Calculated properties

| compound | space group | system | theory | strain energy [meV/atom] | average of the two in-plane principal stresses (tension taken as positive) [GPa] |
|---|---|---|---|---|---|
| InPS4 | I-4 | +2% biaxial strain in the (001) plane | SevenNet-0 (machine-learned potential) | 0.726 | 0.217 |